DFT results

transition-state theory on optB88-vdW//r2SCAN+rVV10 run on a-HfO2 (6.7 OH/nm²), reaction O-H* + Hf(MeCp)2Me(OMe) → O-Hf(MeCp)2Me* + MeOH (Hf(MeCp)2Me(OMe) = methoxo(methyl)bis(methylcyclopentadienyl)hafnium) at a full inhibitor layer of aniline (bound by aniline + OH* → C6H6N* + H2O; 4.2 per nm²), 1.19 nm² cell, gas at 10 Pa (remark: not checked against measurements; a surface atom is drawn up, over an unknown barrier; from a constrained structure, not a true saddle; one patch of a glass that a learned potential made; the final products' energy is unknown; with estimated vibrations) finished: lg(r_net / s⁻¹) per site, competing pathways excluded, T = 150 °C = -34.2, lg(r_net / s⁻¹) per site, competing pathways excluded, T = 250 °C = -28.5, lg(r_net / s⁻¹) per site, competing pathways excluded, T = 350 °C = -24.6
optB88-vdW//rev-vdW-DF2 run on reaction MoO(acac)2(OH)* → MoO(acac)2* + OH* on Mo(321), acac: acetylacetonate (remark: the same calculation in rev-vdW-DF2 missed its lab check) finished: activation energy from the adsorbed reactant = 0.14 eV
transition-state theory on r2SCAN+rVV10 run on a-SiO2 (4.1 OH/nm²), bis(tert-butylimido)bis(dimethylamido)molybdenum adsorbed on a full inhibitor layer of acetic acid (bound by AcOH + OH* → C2H3O2* + H2O; 3.4 per nm²), less one molecule per cell,, 1.45 nm² cell, gas at 10 Pa (remark: not checked against measurements; one patch of a glass that a learned potential made; the slab has a lower form; with estimated vibrations) finished: log10 of the equilibrium fractional coverage of the molecular (non-dissociated) precursor state at 250 °C, ignoring its reactions = -7.5
transition-state theory on rev-vdW-DF2//r2SCAN+rVV10 run on clean germanium-terminated silicon (001) surface, 2×1, reaction Ga (adatom) + Ge (top layer) → Ga (top layer) + Ge (adatom) (an adatom's exchange into the top layer), 2.36 nm² cell (remark: not checked against measurements) finished: log10 of the rate constant in s⁻¹ at 400 °C = 6.8, log10 of the rate constant in s⁻¹ at 600 °C = 8.1, log10 of the rate constant in s⁻¹ at 800 °C = 9.0, log10 of the rate constant in s⁻¹ at 1000 °C = 9.5